DFT results

Formula	Symmetry	Functional	Remark	Mixing energy relative to Fr4CuBr3 and Cs4CuBr3 in the Cmmm structure [meV/atom]
Fr3CsCuBr3	Amm2	DFT (LDA)	doubtful: it includes the strain energy of another functional's geometry	1.396
FrCs3CuBr3	Amm2	DFT (LDA)	doubtful: it includes the strain energy of another functional's geometry	-0.567